## AlGa₂InP₄ (P3m1), keeping the InGa₂AlAs₄ lattice
GGA-PBEsol results
calculated smallest direct gap: 0.662 eV

## NbYSe₄ (C2/c)
DFT-LDA results
density of states within about 0.4 eV of the Fermi level: 0.147 states/eV per atom

## Au₃W (Pmmm), keeping the WPt₃ lattice
GGA-PBEsol results
remark: without LO-TO splitting
highest zone-center phonon: 205 cm⁻¹

## HfSeS₄ (P1̄)
HSE06+D3(BJ) results
highest zone-centre vibration of the computed cell: 355.6 cm⁻¹

## Ag₃Pd₂ (R3̄m)
r²SCAN results
calculated band gap: 0.00 eV

## Mg2In2I3BrCl2 (Fmmm)
HSE results
mean distance from I to its 2 nearest neighbours: 2.950 Å

## Cd₃Mg₃S₅Se (P3m1)
vdW-DF3-opt2 results
calculated band gap: 1.52 eV

## Sn₂NiMn₅N₂ (I4/mmm)
WC results
remark: doubtful: it includes the strain energy of another functional's geometry
energy of mixing from Mn3SnN and Ni3SnN in the Pm-3m structure: -40.33 meV/atom

## VTa₂C₂Si (I4mm)
MACE-MPA-0 (machine-learned potential) results
bulk modulus: 215 GPa

## Sn₂CdI₆ (C2/m), uniaxial strain ∥ [100]: +1%
r2SCAN+rVV10 results
longest distance from Cd to its first shell of neighbours: 3.033 Å
mean transverse strain: -0.265 %

## GaAlB2N4 (Amm2)
HSEsol results
calculated smallest direct gap: 4.388 eV

## Al₄BSb₅ (Imm2)
PET-OMAD-S (machine-learned potential) results
elastic Debye temperature: 283.2 K

## Sn2CuIn (P4/mmm)
HSE results
volume: 23.1 Å³ per atom

## PtGe3S4Se2Te2 (P1)
HSE06+D3(BJ) results
calculated smallest direct gap: 0.748 eV

## Al₃Cu₂Ba (P6/mmm)
BLYP results
formation energy: -0.31 eV per atom

## LaCuZn2Al (Imm2)
PET-OMat-S (machine-learned potential) results
remark: without LO-TO splitting
highest zone-center phonon: 242 cm⁻¹

## Ba2Ag2IBr5 (Cm)
r²SCAN results
mean electronic relative permittivity: 3.556
long-wavelength refractive index (mean over directions): 1.886

## In₄Sb₃Se (Pmm2)
HSE results
density of states within about 0.2 eV of the Fermi level: 0.396 states/eV per atom

## Al₄Ti₅Y (P4/mmm)
r²SCAN results
density of states within about 0.2 eV of the Fermi level: 0.917 states/eV per atom

## Hg₅SSeTe₃ (R3m), uniaxial strain ∥ [0001]: -1%
DFT-LDA results
calculated band gap: 0.00 eV

## Ta₂TiGe₆ (C222)
SevenNet-0 (machine-learned potential) results
shear modulus (Hill average): 54.11 GPa
Young's modulus (Hill average): 143.9 GPa
Poisson's ratio (Hill average): 0.329
longitudinal speed of sound in a polycrystal: 4.714 km/s
transverse speed of sound in a polycrystal: 2.378 km/s
elastic Debye temperature: 313.1 K

## TaRb₂SBr₅ (I4mm)
HSE results
calculated smallest direct gap: 2.795 eV

## Al₂CuNiRu₂Ti₂ (P4̄m2)
GGA-PBEsol results
bulk modulus: 194 GPa

## GeTiO3 (R-3)
GGA-PBEsol results
remark: without LO-TO splitting
highest zone-center phonon: 676 cm⁻¹

## NiRuCaO₆ (P312)
PBEsol+SOC results
density of states within about 0.2 eV of the Fermi level: 0.492 states/eV per atom
largest spin moment on one atom: 1.080 μB
largest orbital moment on one atom, in size: 0.062 μB

## Ag₂Cu₂Ca (I4/mmm)
MS-B86bl results
formation energy: -0.05 eV per atom

## CaSrSeTe (R3m)
PET-OMat-S+D3(BJ) (machine-learned potential) results
shear modulus (Hill average): 26.70 GPa
Young's modulus (Hill average): 66.37 GPa
elastic constant C11: 75.64 GPa
elastic constant C12: 22.37 GPa
elastic constant C13: 30.59 GPa
elastic constant C33: 68.76 GPa

## HgCdPdRb₂Cl₈ (Cm)
HSE results
remark: doubtful: it includes the strain energy of another functional's geometry
energy of mixing from Rb2PdHg2Cl8 and Rb2PdCd2Cl8 in the C2/m structure: 5.190 meV/atom

## AlB₃N₄ (Cm), uniaxial strain ∥ [100]: -0.8%
PBEsol on HSE06 bands with spin–orbit coupling results
electron mobility at 300 K (along the stress): 64.87 cm²/(V s)

## Ca3Ag2Si (P4/mmm)
HSE results
calculated band gap: 0.00 eV

## CGe₂Si₅ (P3m1)
DFT-LDA results
volume: 17.8 Å³ per atom

## VCsAs₂ (Fd3̄m)
HSE results
formation energy: -0.33 eV per atom